DFT results

SnGeSi4 (P3m1, No. 156) was studied in MACE-MPA-0 (machine-learned potential), where its compression modulus equals 75 GPa.
Ge3C (P3m1) was studied in PET-OMAD-S (machine-learned potential), where its compression modulus equals 95 GPa.
CdHgSe2 (P3m1) was studied in Stillinger-Weber (force field), where its compression modulus equals 53 GPa.
InGa2SbAs2 (P3m1) was studied in optB88-vdW, where its compression modulus equals 51 GPa.
Sc6InN7 (R-3m) was studied in MACE-MPA-0 (machine-learned potential), where its compression modulus equals 185 GPa.
Within DFT (PBE), half-Heusler LiZnAs (F-43m) is found to have a compression modulus of 55 GPa.
Within SevenNet-l3i5 (machine-learned potential), CaSnHf2O6 (Amm2, No. 38) is found to have a compression modulus of 111 GPa.
Within DFT (r2SCAN), HfZrS4 (I-4m2, No. 119) is found to have a compression modulus of 59 GPa.
AuIn2 (Fm-3m) was studied in SevenNet-0 (machine-learned potential), where its compression modulus equals 47 GPa.
Al2TeO6 (P42/mnm) was studied in MACE-MPA-0 (machine-learned potential), where its compression modulus equals 205 GPa.
Within DFT (PBE), AlGaN2 (R3m, No. 160) is found to have a compression modulus of 182 GPa.
Pb2TiSnO6 (Fm-3m, No. 225) was studied in DFT (PBE) (remark: doubtful: the cell is unstable against strain in DFT), where its compression modulus equals 159 GPa.
cubic perovskite lead metastannate was studied in DFT (PBE), where its compression modulus equals 145 GPa.
Within PET-OMat-S (machine-learned potential), Ca3Cu2FeO6 (P4/mmm, No. 123) is found to have a compression modulus of 111 GPa.
Within DFT (PBEsol), ZrGeO4 (zirconium germanate) (Cmmm, No. 65) is found to have a compression modulus of 218 GPa. In experiments on ZrGeO4 (I41/a), the bulk modulus is 238 GPa.
Within PET-OMAD-S (machine-learned potential), Au (gold) (Cmcm, No. 63) (remark: doubtful) is found to have a compression modulus of 161 GPa. Experimentally, Au (phase not stated) has a bulk modulus of 167 GPa (300 K, isothermal, equation-of-state fit).